First-principles data

## ZrN (zirconium nitride) [Fm-3m], strained along the (110) plane normal, no lateral cell relaxation
DFT (r2SCAN) results
remark: past the first instability in r2SCAN
distance between the Zr-N neighbours that the load stretches most (at 18% tensile strain): 2.508 Å
distance between the Zr-N neighbours that the load stretches most (at 21% tensile strain): 2.545 Å
distance between the Zr-N neighbours that the load stretches most (at 24% tensile strain): 2.583 Å
distance between the Zr-N neighbours that the load stretches most (at 27% tensile strain): 2.621 Å
distance between the Zr-N neighbours that the load stretches most (at 30% tensile strain): 2.659 Å
distance between the Zr-N neighbours that the load stretches most (at 33% tensile strain): 2.698 Å